DFT results

hexagonal GaMnMg$_{14}$ [P$\bar{6}$m2, No. 187], neutral magnesium vacancy (V$_{\mathrm{Mg}}$) (next to 10 Mg and 2 Mn), 48-atom cell by PBEsol+DMFT -> largest local d moment surviving at long times in the paramagnet 3.468 Bohr magnetons, maximum equal-time d-shell moment 3.566 Bohr magnetons
AlCoFe$_4$, (110) film, about 8 Å thick, with Ga for the outermost Al by PBEsol+DMFT -> largest local d moment surviving at long times in the paramagnet 2.425 Bohr magnetons, maximum equal-time d-shell moment 2.698 Bohr magnetons